Calculated properties

| formula | symmetry | system | theory | result |
|---|---|---|---|---|
| MoGaOI$_{4}$ | C2, #5 | - | PBEsol+DMFT | largest paramagnetic-state d-shell local moment at long times 0.929 Bohr magnetons; largest unscreened (instantaneous) d-shell local moment 1.877 Bohr magnetons; quasiparticle mass enhancement 2.314 |
| Cu3AlS4 | I-42m | +0.75% uniaxial strain along [001] | PBEsol+DMFT | largest paramagnetic-state d-shell local moment at long times 0.037 Bohr magnetons; largest unscreened (instantaneous) d-shell local moment 0.486 Bohr magnetons; quasiparticle mass enhancement 1.033 |
| MgTi2Pt3 | P4/mmm | - | PBEsol+DMFT | largest paramagnetic-state d-shell local moment at long times 0.280 Bohr magnetons; largest unscreened (instantaneous) d-shell local moment 1.616 Bohr magnetons; quasiparticle mass enhancement 1.266 |
| VIrGe | F-43m, #216 | constrained to the VCoGe lattice | PBEsol+DMFT | largest paramagnetic-state d-shell local moment at long times 0.000 Bohr magnetons; largest unscreened (instantaneous) d-shell local moment 1.760 Bohr magnetons |